DFT results

gas-phase reaction between SiHCl3 and NH2 yielding SiCl3 and NH3 by abstraction; ωB97X-D3(BJ); length of the newly formed N–H bond in the second product: 1.01 angstrom; MBO of the newly formed N–H bond in product 2: 1.00; Hirshfeld charge on N in the second product: -0.33 e
OH-terminated α-cristobalite SiO2(101) bearing 4.9 single Si–OH groups per square nanometer, surface Si atom (bonded to 3 O, and to Ge of the adsorbate; 1.7 Å below the adsorbate-free surface's top heavy atom) beside reacted GeH2 (turned into GeH3O (with OH from the slab, on Si)), at a coverage of 0.61/nm²; r2SCAN ΔSCF on r2SCAN+rVV10 geometries (remark: its lab check passed, but had no case like this; other products may be lower); silicon 2p3/2 ionisation energy referred to the adsorbate-free surface's vacuum level after calibration against a single measured line: 107.99 eV; Si 2p3/2 core-level shift with respect to the substrate line: -0.65 eV; Si 2p3/2 BE shift from the substrate line (initial-state part only): -0.15 eV; final-state component of the Si 2p3/2 CLS (referenced to the substrate line): -0.50 eV
α-alumina, As(Al) center, charge -1, spin 1/2, about C3 symmetry, nucleus: Al with 6 O at 1.85 to 1.99 Å, 4.63 Å from the atom with the most spin, mean of 3 alike; DFT-HSE06; ²⁷Al CQ: 2.55 MHz; nuclear quadrupole coupling asymmetry η: 0.37; ∫(ρ↑ − ρ↓) dV over the atom's Voronoi cell: 0.001 electrons; net p-electron spin within the atom's projector augmented-wave sphere: 0.001 electrons
amorphous phase of In-Ga-Zn-O with 1:3:6 cation stoichiometry, Zn atom (bonded to 4 O; 3.07 Å from the defect) at an O vacancy holding one H (charge -1; as H on metal; the missing O was bonded to 2 In, 1 Ga and 1 Zn; nearest metals In at 2.0 Å, Zn at 2.0 Å, Ga at 2.5 Å, In at 2.6 Å and Zn at 3.1 Å); DFT-r2SCAN (remark: not checked against measurements; a learned potential made the glass; the structure isn't a minimum in HSE06; metals trap two of the electrons, and in HSE06 such forms are almost never as stable as charge +1; includes a lasting rearrangement of the glass; without the cell's charged background, about 0.2 eV higher per unit of positive charge; with the core hole its sign may differ); ΔEB(Zn 1s, initial state) with respect to the pristine-film Zn average: -0.24 eV; Zn 1s binding energy shift in the initial-state approximation, relative to the same atom without the defect: -0.18 eV
dissociative electron capture by gaseous LuOCl to give LuCl⁻ and atomic oxygen; r2SCAN-D4//ωB97X-D3(BJ) (remark: not checked against measurements); reaction threshold energy from thermochemistry at 0 K: 5.57 eV
amorphous InGaZnO4, Ga atom (bonded to 4 O; 2.75 Å from the defect) at interstitial H (charge -1; as a hydroxyl; nearest metals Ga at 2.4 Å, In at 2.6 Å, Ga at 2.7 Å, Zn at 2.8 Å and In at 3.3 Å); HSE06 on r2SCAN geometries (remark: such values missed their lab check; a learned potential made the glass; it may ionize in a larger cell; metals trap two of the electrons, and in HSE06 such forms are almost never as stable as charge +1); C_Q(⁷¹Ga): -17.1 MHz
otherwise hydrogen-covered (000-1) face of 4H-SiC, reaction SiH2Cl* + H* → SiH2* + HCl(g) (elimination from an adsorbed fragment; the group's Cl leaves with the other site's H, and its Si atom bonds to that site) at two neighbouring top atoms (C-SiH2Cl and C-H), lateral cell size 0.98 nm²; r2SCAN+rVV10 (remark: its k-points omit Γ, so the gap may be too wide); pre-reaction HOMO level of the slab relative to E_vac: -4.83 eV; vacuum-referenced LUMO level of the slab prior to the reaction: -1.60 eV; highest occupied orbital energy E_HOMO of the reacted slab (vacuum level at zero, any gaseous product desorbed): -4.54 eV
polar orthorhombic Hf0.5Zr0.5O2 with Ce substituting for 6.25% of the cations, coherently strained (001) film, 0% biaxial, disorder represented by one Hf15Zr15Ce2O64 quasirandom cell, single ferroelectric domain, 1-axis long, 3-axis parallel to the fluorite-referenced polarization; DFT-r2SCAN (remark: not checked against measurements); d33,f (clamped film, out-of-plane): -3.75 pm/V
gaseous tetramethoxozirconium (Zr(OMe)4), Zr atom (bonded to 4 O), gas phase, single molecule; HSE06 ΔSCF on r2SCAN+rVV10 geometries (remark: its lab check passed, but lacked some of these elements; less sure for a transition metal in a compound); ΔEB(Zr 3d5/2) relative to Zr bound to 4 Cl in ZrCl4(g): -2.37 eV
isolated neutral La–Hf diatomic system, energies in the center-of-mass system, collision at zero impact parameter, lowest state found; scalar-relativistic LDA (remark: not checked against measurements); minimum approach distance at an energy of 300 eV: 0.995 angstrom; minimum approach distance at an energy of 1000 eV: 0.748 angstrom; minimum approach distance at an energy of 3000 eV: 0.554 angstrom
gaseous AlMeCl, name: chloro(methyl)aluminium; binary-encounter-Bethe (BEB) theory on Hartree-Fock orbitals with an ωB97M-V threshold (remark: not checked against measurements); 8 eV total electron ionisation (EI) cross-section: 0.0548 Å²; 10 eV total electron ionisation (EI) cross-section: 0.439 Å²; 12 eV total electron ionisation (EI) cross-section: 0.796 Å²; 15 eV total electron ionisation (EI) cross-section: 1.93 Å²; 20 eV total electron ionisation (EI) cross-section: 4.36 Å²; 30 eV total electron ionisation (EI) cross-section: 7.28 Å²
process CrS(g) + e⁻ → Cr⁺(g) + S(g) + 2e⁻; r2SCAN-D4//ωB97X-D3(BJ) (remark: not checked against measurements); reaction threshold energy from thermochemistry at 0 K: 10.71 eV
gaseous TiCl3(OMe), name: trichloro(methoxo)titanium; binary-encounter-Bethe (BEB) theory on Hartree-Fock orbitals with an ωB97M-V threshold (remark: not checked against measurements; Hartree-Fock's electronic state may differ from DFT's); 100 eV total electron ionisation (EI) cross-section: 15.4 Å²; 200 eV total electron ionisation (EI) cross-section: 12.4 Å²; 500 eV total electron ionisation (EI) cross-section: 7.32 Å²; 1000 eV total electron ionisation (EI) cross-section: 4.45 Å²
amorphous Si3N4 with 4.3 NH2 and 4.3 NH per 100 Å² of surface, reaction N-H* + Ru(EtCp)2 → N-Ru(EtCp)* + EtCpH (Ru(EtCp)2 = bis(ethylcyclopentadienyl)ruthenium) at a full inhibitor layer of butyltrihydroxysilane (bound by Si(nBu)(OH)3 + NH2* → SiC4H11O3* + NH3; 3.4 per nm²), surface cell area 1.16 nm², p = 10 Pa; transition-state theory on r2SCAN+rVV10 (remark: not checked against measurements; from a constrained structure, not a true saddle; its edge-sharing tetrahedra may be unusually reactive; one patch of a glass that a learned potential made; the final products' energy is unknown; the slab has a lower form; with estimated vibrations); log10(net TOF / s⁻¹) at 150 °C, without competing reactions: -65.7; log10(net TOF / s⁻¹) at 250 °C, without competing reactions: -53.4; log10(net TOF / s⁻¹) at 350 °C, without competing reactions: -45.0
third transition state in the aqueous cleavage of the B-O bond of B(OH)2-OSi(OH)3 (a cluster model of borosilicate glass) by H2PO4⁻, 3 further explicit waters, etchant at 1 mol/L, associative path; at this point: B-O breaks; ωB97M-V/SMD//B3LYP-D4; Wiberg bond index of the B–O bond to the leaving group: 0.33; IAO partial charge of the central B: 0.90 e; IAO-derived partial atomic charge on the O being displaced: -0.82 e
polar orthorhombic (Pca21) ZrO2 with Ge on 6.25% of the cation sites, with the dopants filling adjacent cation planes in turn, normal to the polar phase's c axis, stress-free, Zr30Ge2O64 cell, uniform polarization reversal with the polar and spacer layers swapping roles; HSE06 on r2SCAN+rVV10 geometries; theoretical band-gap energy (at the transition state): 5.62 eV
bare Ru(0001), reaction HBpin → C6H12BO2* + H* (by C-H scission; HBpin = pinacolborane), 1.01 nm² cell; RPBE//r2SCAN+rVV10 (remark: not checked against measurements; other bonds change too); ΔE, separated reactants → adsorbed products, annealed surface: 0.10 eV
the gas-phase dissociative ionization e⁻ + ReOCl2 → ReOCl⁺ + Cl + 2 e⁻; CCSD(T)//ωB97X-D3(BJ) (remark: not checked against measurements; some of this molecule's thresholds have a large triples correction); reaction threshold energy from thermochemistry at 0 K: 13.22 eV
Co (cobalt) (space group P63/mmc, no. 194), (0001) cleavage with In replacing Co atoms at the fracture plane, 1 In per 4 primitive in-plane unit cells (planar density 4.78 × 10¹⁴ cm⁻²), electrically neutral cell, fracture plane between layers 1.98 Å apart, In inside the crystal before fracture; DFT-PBEsol; QTAIM atomic charge q(In): 0.36 e; minimum In-Co distance: 2.457 angstrom; atomic magnetic moment of indium: 0.09 Bohr magnetons; dilation normal to the plane of the sheet: 0.23 angstrom
ordered Hf0.5Zr0.5O2 (space group Pc, no. 7), Ti(Hf) center, polar orthorhombic phase, Hf and Zr in alternate (001) planes, charge +1, spin 1/2, about C1 symmetry, nucleus: Ti with 7 O at 1.89 to 2.30 Å, part of the defect, 2.14 Å from the atom with the most spin; DFT-HSE06 (remark: transition-metal guests' couplings missed their lab check; a lower, rearranged state exists; much of the isotropic part may be the PAW potential's error; the orbital term is left out, and may be large); principal value of A(⁴⁷Ti) with the smallest magnitude: 2.85 MHz; ⁴⁷Ti principal hyperfine coupling constant (intermediate in magnitude): 3.46 MHz; principal value of A(⁴⁷Ti) with the largest magnitude: 3.89 MHz; core correction A1c to the isotropic ⁴⁷Ti HFCC: -2.11 MHz
amorphous In-Zn-O with In:Zn = 1:3, Zn atom (bonded to 3 O at 1.88 to 1.99 Å), defect-free quenched configuration #4; LAK on r2SCAN geometries (remark: such values missed their lab check; a learned potential made the glass); nuclear quadrupole coupling constant C_Q of ⁶⁷Zn: 49.1 MHz
amorphous In-Ga-Zn oxide (In:Ga:Zn = 5:1:6), O atom (bonded to 1 In, 1 Ga and 2 Zn; 3.38 Å from the defect) at an O vacancy (charge +2; the missing O was bonded to 2 In and 2 Zn; nearest metals Zn at 2.3 Å, In at 2.4 Å, Zn at 2.5 Å, In at 2.6 Å and Zn at 3.0 Å); HSE06 on r2SCAN geometries (remark: such values missed their lab check; a learned potential made the glass; the sign means little, as η is near 1); nuclear quadrupole coupling constant C_Q of ¹⁷O: 2.33 MHz
surplus Cu atom in BPSG with three B and two P atoms per 14 Si atoms, averaged over the lowest-energy site in each cell; r2SCAN+rVV10 on r2SCAN geometries (remark: not checked against measurements; the glass is a bond-switching model); trap level Et − Ev (2+/+): 0.24 eV; trap level Et − Ev (+/−): 3.84 eV
B2 adsorbed on Mo(321); rev-vdW-DF2; shortest B–Mo bond length between adsorbate and surface: 2.17 angstrom; B–B bond length in the adsorbate: 1.75 angstrom
Hf0.5Zr0.5O2, polar orthorhombic phase (Pca21), (111) film, in-plane biaxial strain -3%, a single quasi-random Hf16Zr16O64 configuration; DFT (LDA) (remark: not checked against measurements); mean static k value at fixed strain: 21.6; ε⊥ (static, normal to the film plane, fixed strain): 23.1; ⟨ε∞⟩: 5.35; low-frequency dielectric constant along [100], the long axis, at constant strain: 18.7; static dielectric constant along b at fixed strain: 23.0; εc at fixed strain (static, polar axis): 23.1
F-terminated Si(100)-(2×1) (one F per dimer atom), etch step F2(g) → F (on a further Si and a further Si) + F (on the site's neighbour Si), with the surface's Si-Si parted (the first reaction of F2 near the Si-Si dimer bond of (*O)2(*SiF)SiF; O inserted in two of its back bonds), 1.18 nm² slab model; transition-state theory on r2SCAN+rVV10 (remark: this method missed its lab check on barriers; another bond may react more easily); log10 of the reaction rate per free site in s⁻¹ from the gas phase at 1 Torr and 250 °C: 4.4; log10 of the reaction rate per free site in s⁻¹ from the gas phase at 1 Torr and 600 °C: 4.2
NiAl (space group Pm-3m), C migration by the interstitial mechanism; r2SCAN + harmonic transition-state theory (remark: not checked against measurements); common logarithm of the diffusion constant in m² s⁻¹ at 100 °C: -12.0; common logarithm of the diffusion constant in m² s⁻¹ at 400 °C: -9.6; common logarithm of the diffusion constant in m² s⁻¹ at 800 °C: -8.5; effective activation energy of diffusivity, −kB d(ln D)/d(1/T), at 400 °C: 0.39 eV; log10 D0 (D0 in m²/s, T = 400 °C): -6.7
Ge(110):H (1 H per top Ge), etch step (*Ge)(*GeH)GeF2 + HF(g) + H2O(g) → (*Ge)GeF3 + *GeH2 + H2O(g) (HF breaking the Ge-Ge chain bond, with H2O as the proton's relay; once the site has reacted with 1 HF), 1.36 nm² slab model; HSE06-D3(BJ)//r2SCAN+rVV10 (remark: its k-points omit Γ, so the gap may be too wide); theoretical thin-slab bandgap (before the etch step, surface states included): 2.41 eV; E_HOMO (slab, before reaction, vs. vacuum): -5.42 eV; E_LUMO − E_vac of the slab before reaction: -3.01 eV; theoretical thin-slab bandgap (transition state, surface states included): 1.71 eV; theoretical HOMO–LUMO gap of the thin slab after the step (including surface states, any gaseous product removed): 2.12 eV; top of the slab's occupied states relative to vacuum at the end of the step, with any evolved gas removed: -5.64 eV
antipolar Pbca phase of HfO2 with 12.5% Ti substitution on the cation sublattice, fully relaxed Hf28Ti4O64 supercell, one special quasi-random structure; r2SCAN+rVV10 (remark: not checked against measurements); energy above the polar orthorhombic phase (Pca2_1): -15.2 meV per formula unit
LaI (lanthanum monoiodide) (space group P63/mmc, no. 194), relaxed using the r2SCAN functional; r2SCAN + Boltzmann transport with a constant mean free path (remark: not checked against measurements; the structure isn't fully relaxed; without dispersion, so weakly bound layers or chains may lie too far apart); three-axis-averaged transverse orbital Δρ/ρ(0) at Bℓ = 100 T nm (ℓ the mean free path): 3.6 %; three-axis-averaged transverse orbital Δρ/ρ(0) at Bℓ = 1000 T nm (ℓ the mean free path): 130 %; longitudinal Lorentz-force magnetoresistance Δρ/ρ0 (three-axis mean, B × mean free path = 100 T nm): 1.2 %; longitudinal Lorentz-force magnetoresistance Δρ/ρ0 (three-axis mean, B × mean free path = 1000 T nm): 19 %
dissociative electron capture by gaseous CF3CF2CH3 to give CH3CFCF3⁻ and atomic fluorine, parent molecule: 1,1,1,2,2-pentafluoropropane; PBE0-D3(BJ)//ωB97X-D3(BJ) (remark: not checked against measurements); reaction threshold energy from thermochemistry at 0 K: 3.82 eV
the gas-phase dissociation SiH2(tBu) → SiH(tBu) + H; ωB97M-V//ωB97X-D3(BJ) (remark: not checked against measurements); 0 K bond dissociation energy: 2.75 eV